When the etch step (*O)3SiF + Cl(g) → (*O)2SiClF + *O• (Cl• breaking the Si-O back bond, from the Si side) on α-cristobalite SiO2(101) with a surface fluorine density of 4.9 nm⁻² (cell area 1.63 nm²) is calculated with r2SCAN+rVV10, the length of the new Si-Cl bond in the product is 2.02 Å.
When the point defect F_O in beta-Ga2O3 (space group C2/m, No. 12) (O site (CN = 3, two octahedral Ga neighbors), defect charge +1, defect density 1e20 cm^-3, carrier scattering of phonons excluded, mean over crystal directions) is calculated with r2SCAN + T-matrix and Boltzmann transport (remark: this method missed its lab check on dopants that give free carriers; the defect's scattering is probably a little low), the lattice thermal conductivity at 300 K (with only the defect's force-constant change) is 17.7 W/(m K).
When gaseous SiH2 (name: silylene) is calculated with CCSD(T)//ωB97X-D3(BJ) (remark: not checked against measurements), the vertical electron affinity is 1.03 eV and the anion vertical detachment energy is 1.05 eV.
When silicon vacancies in 4H-CSi (4H structure, k site of the Si sublattice, defect charge +2, 1e20 defects per cm³, phonon-carrier scattering excluded) is calculated with PBEsol (partly with r2SCAN force constants) + T-matrix and Boltzmann transport (remark: the same calculation in r2SCAN missed its lab check on dopants that give free carriers; the defect's scattering is probably a little low; the change in the bonds probably reaches beyond the atoms calculated; rough, as its electronic state depends on the k-points; a lower structure may have been missed; this charge state may not be the stable one; sensitive to a small gap between the defect's levels), the lattice thermal conductivity at 300 K (perpendicular to c) is 135 W/(m K) and the lattice thermal conductivity at 300 K (along c) is 123 W/(m K).
We ran ωB97M-V/C-PCM//B3LYP-D4 on the aqueous cleavage of the Si-N bond of SiF3-N(SiH3)2 (a cluster model of silicon nitride) by OH⁻ (3 further explicit waters, etchant at 1 mol/L, associative path) (remark: this method missed its lab check; no saddle was found, so a constrained structure stands in for it; in ωB97M-V/SMD it lies below a neighboring minimum, so is no barrier from that side) and found that its Gibbs energy of the first transition state relative to the separated reactants (Si-O forms and H transfer, 25 °C) is 37.7 kJ/mol.
We ran rev-vdW-DF2 on gaseous Mn(CO)5H (from the crystal with space group C2/c, 4 formula units per primitive cell) and found that its dipole moment is 0.15 D, its lowest harmonic wavenumber is 28 cm-1 and its mean Mn-C bond length is 1.834 Å.
We ran r2SCAN-D4//ωB97X-D3(BJ) on the gas-phase dissociation (SiMe2OMe)2O → CH3Si(O)(CH3)OSi(CH3)2OCH3 + CH3 (parent molecule: 1,3-dimethoxytetramethyldisiloxane) (remark: not checked against measurements) and found that its bond dissociation energy at 0 K is 3.62 eV.
We ran scalar-relativistic r2SCAN on an isolated system of one neutral cobalt atom and one neutral thallium atom (for the lowest-energy unrestricted determinant found) and found that its expectation value of S² (0.35 Å apart) is 2.01, its expectation value of S² (0.4 Å apart) is 2.01, its expectation value of S² (0.45 Å apart) is 0.00, its expectation value of S² (0.5 Å apart) is 0.00, its expectation value of S² (0.6 Å apart) is 0.00 and its expectation value of S² (0.7 Å apart) is 0.00.